Calculated properties

r2SCAN ΔSCF on r2SCAN+rVV10 geometries run on RuAl(110) (clean surface), surface Ru atom (bonded to H, 6 Al and 4 Ru, and to Si of the adsorbate; 0.1 Å above the adsorbate-free surface's top heavy atom; one of 2 alike) beside reacted SiH3(NiPr2) (split into C6H15NSi (on Al and Ru) and 2 × H (on Ru)), coverage 1.00 per nm² (remark: its lab check passed, but had no case like this; its calibration, in a metal, may not carry over; other products may be lower) finished: core-level Ru 3d5/2 binding energy (from the Fermi level, calibrated to one measured line) = 278.95 eV